{"compound": "zinc-blende SiC", "system": "substitutional beryllium impurity at the silicon site, defect charge -1, spin moment 1 μB, 1×10²⁰ defects per cm³, phonon-electron scattering not included", "method": "r2SCAN + T-matrix and Boltzmann transport", "remark": "this method missed its lab check on dopants that give free carriers; the defect's scattering is probably a little low; leaves out scattering by the defect's spin or reorientation", "mean phonon scattering rate at 2 THz due solely to defect-induced IFC changes [ns⁻¹]": 0.20, "mean phonon scattering rate at 3 THz due solely to defect-induced IFC changes [ns⁻¹]": 1.2, "mean phonon scattering rate at 4 THz due solely to defect-induced IFC changes [ns⁻¹]": 4.8, "mean phonon scattering rate at 6 THz due solely to defect-induced IFC changes [ns⁻¹]": 110, "mean phonon scattering rate at 8 THz due solely to defect-induced IFC changes [ns⁻¹]": 85, "mean phonon scattering rate at 12 THz due solely to defect-induced IFC changes [ns⁻¹]": 79}